a pair of neutral S and Zr atoms in vacuum (lowest electronic state obtained, classical binary collision, repulsive part of the potential only, energy in the centre-of-mass frame) was studied in scalar-relativistic Hartree-Fock (remark: not checked against measurements), where its momentum-transport cross section for collisions at 100 eV equals 4.05 Å², its momentum-transport cross section for collisions at 300 eV equals 2.42 Å², its momentum-transport cross section for collisions at 1000 eV equals 1.16 Å² and its momentum-transport cross section for collisions at 3000 eV equals 0.557 Å².
a pair of neutral Sn and I atoms in vacuum (lowest electronic state obtained, classical binary collision, repulsive part of the potential only, energy in the centre-of-mass frame) was studied in scalar-relativistic Hartree-Fock (remark: not checked against measurements), where its momentum-transport cross section for collisions at 100 eV equals 5.92 Å², its momentum-transport cross section for collisions at 300 eV equals 3.77 Å², its momentum-transport cross section for collisions at 1000 eV equals 2.14 Å² and its momentum-transport cross section for collisions at 3000 eV equals 1.14 Å².
Within scalar-relativistic CCSD(T), a pair of neutral Kr and Rh atoms in vacuum (lowest electronic state obtained, classical binary collision, repulsive part of the potential only, energy in the centre-of-mass frame) (remark: not checked against measurements; a point of its curve is missing; less sure, as one determinant describes the pair poorly) is found to have a momentum-transport cross section for collisions at 100 eV of 4.64 Å², a momentum-transport cross section for collisions at 300 eV of 3.00 Å² and a momentum-transport cross section for collisions at 1000 eV of 1.67 Å².
Within scalar-relativistic MP2, a pair of neutral O and Rh atoms in vacuum (lowest electronic state obtained, classical binary collision, repulsive part of the potential only, energy in the centre-of-mass frame) (remark: not checked against measurements) is found to have a momentum-transport cross section for collisions at 100 eV of 2.50 Å², a momentum-transport cross section for collisions at 300 eV of 1.56 Å² and a momentum-transport cross section for collisions at 1000 eV of 0.816 Å².
Within scalar-relativistic CCSD(T), a pair of neutral I and Au atoms in vacuum (lowest electronic state obtained, classical binary collision, repulsive part of the potential only, energy in the centre-of-mass frame) (remark: not checked against measurements) is found to have a momentum-transport cross section for collisions at 100 eV of 5.81 Å², a momentum-transport cross section for collisions at 300 eV of 3.91 Å², a momentum-transport cross section for collisions at 1000 eV of 2.29 Å² and a momentum-transport cross section for collisions at 3000 eV of 1.28 Å².
Within scalar-relativistic r²SCAN, an isolated pair of neutral Ga and Tc atoms (lowest electronic state found, classical scattering by the repulsive part of the potential, by centre-of-mass energy) (remark: not checked against measurements) is found to have a momentum-transport cross section for collisions at 100 eV of 4.24 Å², a momentum-transport cross section for collisions at 300 eV of 2.64 Å², a momentum-transport cross section for collisions at 1000 eV of 1.44 Å² and a momentum-transport cross section for collisions at 3000 eV of 0.784 Å².
a pair of neutral Y and La atoms in vacuum (lowest electronic state obtained, classical binary collision, repulsive part of the potential only, energy in the centre-of-mass frame) was studied in scalar-relativistic MP2 (remark: not checked against measurements), where its momentum-transport cross section for collisions at 100 eV equals 5.75 Å², its momentum-transport cross section for collisions at 300 eV equals 3.59 Å², its momentum-transport cross section for collisions at 1000 eV equals 1.92 Å² and its momentum-transport cross section for collisions at 3000 eV equals 1.03 Å².
Within scalar-relativistic ωB97M-V, a pair of neutral Ti and Cu atoms in vacuum (lowest electronic state obtained, classical binary collision, repulsive part of the potential only, energy in the centre-of-mass frame) (remark: not checked against measurements) is found to have a momentum-transport cross section for collisions at 100 eV of 3.20 Å², a momentum-transport cross section for collisions at 300 eV of 1.93 Å², a momentum-transport cross section for collisions at 1000 eV of 1.03 Å² and a momentum-transport cross section for collisions at 3000 eV of 0.532 Å².